First-principles data

TlBiO4 (P21/c) by r2SCAN => net moment 0.00 μB per atom
monoclinic C2FeGaLi2O14Zn6 (Pc) by r2SCAN+U => net moment 0.00 μB per atom
monoclinic AgO (C2/m) by r2SCAN => net moment 0.00 μB per atom
Mo3CoP4 (P-6m2) by r2SCAN+rVV10 => net moment 0.00 μB per atom